First-principles data

ordered Ga$_{0.2}$Al$_{0.8}$P$_{0.2}$Sb$_{0.8}$ in #160 / r²SCAN+SOC / formation energy: -0.30 eV/atom
ordered Cs$_{0.25}$Rb$_{0.25}$Li$_{0.5}$Cl in #38 / rSCAN (remark: doubtful: it includes the strain energy of another functional's geometry) / formation energy: -2.14 eV/atom
Cd6Te4SSe in Cm / DFT (r2SCAN) / formation energy: -0.63 eV/atom
rucklidgeite (PbBi$_{2}$Te$_{4}$) in #166 / r²SCAN+rVV10 / formation energy: -0.33 eV/atom; vs observed: formation enthalpy -150 kJ/mol
ordered In$_{0.5}$Al$_{0.5}$P$_{0.5}$As$_{0.5}$ in #156 / MACE-MPA-0 (machine-learned potential) / formation energy: -0.36 eV/atom
VNbWC$_{3}$ in #107 / hybrid DFT (HSE06) / formation energy: -0.30 eV/atom
BeZn3SeTe3 in Pmm2 / r²SCAN+rVV10 / formation energy: -0.56 eV/atom
Co$_{4}$Ga$_{3}$Ge in #123 / SevenNet-l3i5 (machine-learned potential) / formation energy: -0.27 eV/atom
NbRuAs in #216 / MS-B86bl / formation energy: -0.53 eV/atom
HfPd$_{5}$ in #65 / DFT (PBEsol) / formation energy: -0.64 eV/atom
BaSnSb$_{2}$O$_{8}$ in #164 / DFT (r2SCAN) / formation energy: -1.69 eV/atom
Cs$_{2}$RhClBr$_{5}$ in #107 / PET-OMat-S (machine-learned potential) / formation energy: -1.21 eV/atom
MgRh$_{2}$NiC in #123 / hybrid DFT (HSE06) / formation energy: -0.38 eV/atom
Li$_{2}$CN$_{2}$ in #139 / PET-OMat-S (machine-learned potential) / formation energy: -0.77 eV/atom
ordered PbSnSe$_{0.5}$STe$_{0.5}$ in #8 / hybrid DFT (HSE06) / formation energy: -0.43 eV/atom
VW$_{2}$NbSi$_{8}$ in #123 / DFT (LDA) / formation energy: -0.48 eV/atom
ordered Sn$_{0.1}$Ge$_{0.2}$Si$_{0.7}$ in #160 / MS-B86bl (remark: doubtful: it includes the strain energy of another functional's geometry) / formation energy: 0.08 eV/atom
Pd3Co2CuIn6 in R-3 / hybrid DFT (HSE06) / formation energy: -0.06 eV/atom
CsKPdICl$_{3}$ in #6 / r²SCAN+rVV10 (remark: doubtful: it includes the strain energy of another functional's geometry) / formation energy: -1.56 eV/atom
ordered Mg$_{2}$Zn$_{0.5}$Hg$_{1.5}$La in #38 / DFT (PBEsol) / formation energy: -0.37 eV/atom
NiCu$_{3}$ in #65 / PET-OMat-S (machine-learned potential) / formation energy: 0.01 eV/atom
Au2InPd2Sb in P-4m2 / vdW-DF-cx (remark: doubtful: it includes the strain energy of another functional's geometry) / formation energy: -0.11 eV/atom
A15 V$_{3}$Ge / GAM / formation energy: -0.44 eV/atom; vs observed: formation enthalpy -141.2 kJ/mol (cubic, 298 K)
YAlSi2O7 in C2 / DFT (r2SCAN) / formation energy: -3.30 eV/atom